{"formula": "MgZn2O3", "sg": "No. 36", "case": "under uniaxial strain of -1.6% in the [010] direction", "xc": "GGA-PBE", "distance from Mg to its farthest first-shell neighbor [Å]": 1.994, "average lateral strain [%]": 0.548}